Crystal; Space group; System; Functional; Remark; Result
diamond cubic Si; Fd-3m, no. 227; V_Si-Zn_Si, charge -1, spin 1/2, about Cs symmetry, nucleus: Zn with 6 Si at 2.72 to 2.78 Å, part of the defect, 2.78 Å from the atom with the most spin; DD-PBE0 on HSE06 geometries; -; "quadrupole coupling eQVzz/h of ⁶⁷Zn -4.20 MHz; net spin on the atom (in its Voronoi cell) 0.015 electrons"
gaseous AlBrI; -; name: bromoiodoaluminium; ωB97M-V//ωB97X-D3(BJ); -; "Al 3s share of the orbital emptied by vertical ionization 40 %; I 5p share of the orbital emptied by vertical ionization 21 %; Al 3p share of the orbital emptied by vertical ionization 20 %; Br 4p share of the orbital emptied by vertical ionization 14 %; share of the orbital emptied by vertical ionization that lies outside the free atoms' occupied shells 6 %; root-mean-square radius of the orbital emptied by vertical ionization 2.1 Å"
atomic N adsorbed on Hf/N-terminated HfN(100); -; -; optB88-vdW//rev-vdW-DF2; "the same calculation in rev-vdW-DF2 missed its lab check; the program warned about an electronic state"; formation energy (against NH3(g) and H2(g)) 0.97 eV
4H-SiC; P63mc; B on C's site next to F on C's site, 4H polytype, charge +2, Cs symmetry; DFT-r2SCAN; -; "mean distance from B to 3 Si neighbours (for the defect's B) 1.887 Å; bond length F-Si (at the defect) 1.825 Å; net spin moment 0 μB"
a free-standing (001) film of 6 cation layers cut from tetragonal (P42/nmc) Hf0.5Zr0.5O2; -; indexed on a 3.6 × 3.6 × 5.2 Å cell, Hf and Zr in alternate planes, with 2 × (O replaced by NH) on each face per 26 Å² cell; HSE06 on r2SCAN+rVV10 geometries; "not checked against measurements; it may have no barrier to the lower form; sensitive to the arrangement of H; only metastable; the k-mesh can miss a band edge"; electron affinity (from the bulk band edge, mean of both faces) 1.16 eV
a-SiO2 slab with 4.1 surface OH per nm²; -; "reaction O-[C4H12NSi]* + AlMe3 → O-AlMe2* + [C4H12NSi]Me (AlMe3 = trimethylaluminium) at a full inhibitor layer of bis(dimethylamino)dimethylsilane (bound by SiMe2(NMe2)2 + H* → SiC4H12N* + C2H7N; 2.1 per nm²), cell footprint 1.45 nm², gas pressure set to 10 Pa"; transition-state theory on ωB97M-V//r2SCAN+rVV10; "not checked against measurements; one patch of a glass that a learned potential made; other bonds change too; the slab has a lower form; with estimated vibrations"; "log10 of the net rate per site in s⁻¹, ignoring competing reactions (150 °C) -10.3; log10 of the net rate per site in s⁻¹, ignoring competing reactions (250 °C) -8.0; log10 of the net rate per site in s⁻¹, ignoring competing reactions (350 °C) -6.9"
reaction Ru(tmm)(CO)* → Ru(tmm)* + CO* on Ru(0001); -; tmm: trimethylenemethane; harmonic transition-state theory on r2SCAN+rVV10//rev-vdW-DF2; the same calculation in rev-vdW-DF2 missed its lab check on barriers; "log10 of the forward rate constant in s⁻¹ (200 °C) 6.9; log10 of the forward rate constant in s⁻¹ (300 °C) 8.0; log10 of the forward rate constant in s⁻¹ (400 °C) 8.7; log10 of the backward rate constant in s⁻¹ (300 °C, per site at unit coverages) 9.3"
w-AlN:La with La at 16.7% of cation sites; -; (0001) film, ε_xx = ε_yy = -3%, single SQS cell (Al40La8N48); DFT (LDA); not checked against measurements; "lattice constant a 3.128 Å; lattice constant c 5.259 Å"
regular O atom near the a-Al2O3/a-InGaZnO4 interface; -; 0.7 Å into the amorphous InGaZnO4 from interface 2, total charge +1, reaction: O-H → H on another O, sought towards the channel's middle; DFT-r2SCAN; "one path at one site in one model; not checked against measurements"; forward barrier 0.25 eV
amorphous InGaZnO4 with a low mass density of 5.53 g cm⁻³; -; "In atom (neighbours O at 2.02, 2.03, 2.05, 2.21 and 2.44 Å; nearest metal Ga at 3.14 Å; 4.86 Å from the defect) at an O vacancy (charge +1; the missing O was bonded to 2 In and 2 Ga; nearest metals Ga at 1.9 Å, In at 2.1 Å, Ga at 2.5 Å, In at 2.6 Å and Ga at 3.4 Å)"; DFT-r2SCAN; "a learned potential made the glass; this form is never the stable one in HSE06"; "net s spin on the atom (in its PAW sphere) 0.004 electrons; net p spin on the atom (in its PAW sphere) 0.003 electrons; net d spin on the atom (in its PAW sphere) 0.000 electrons"
surface step CH3C(CH2)N* + O* → CH3C(CH)N* + OH* on the (110) face of tungsten; -; -; optB88-vdW//rev-vdW-DF2; the same calculation in rev-vdW-DF2 missed its lab check; activation barrier from the separately adsorbed reactants 1.29 eV
m-HfO2(-111)-supported Zn_3 cluster (bare support); -; adsorption only, no surface reaction; DFT-PBEsol; the same calculation in r2SCAN+rVV10 missed its lab check; energy of the heaped or upright form less the flat-lying form 0.52 eV
the gas-phase reaction SiF2(CH3)2 → SiF(CH2)(CH3) + HF; -; -; r2SCAN-D4//PBE0-D3(BJ); not checked against measurements; reaction enthalpy at 298 K 397.0 kJ/mol
InLuPd; P-62m, no. 189; -; DFT-r2SCAN; not checked against measurements; "share of the projected density of states at the Fermi level (Lu s orbitals) 4 %; share of the projected density of states at the Fermi level (Lu p orbitals) 2 %; share of the projected density of states at the Fermi level (Lu d orbitals) 46 %; share of the projected density of states at the Fermi level (Pd s orbitals) 1 %; share of the projected density of states at the Fermi level (Pd p orbitals) 4 %; share of the projected density of states at the Fermi level (Pd d orbitals) 9 %"
2×1-reconstructed Ge(001), otherwise Cl-terminated; -; reaction BH3(g) → BH2* + H* (dissociative adsorption) at the two atoms of one dimer (bare Ge and bare Ge), slab model with a 2.56 nm² lateral cell; r2SCAN+rVV10; other bonds change too; zero-point correction to the reaction energy (from the separated reactants to the product) 0.07 eV
(benzene)(1,3-cyclohexadiene)ruthenium adsorbed on bare Cu(111); -; associative (non-dissociative) adsorption at 1.14 nm⁻²; r2SCAN+rVV10; this method missed its lab check; adsorption energy (negative if bound) -0.95 eV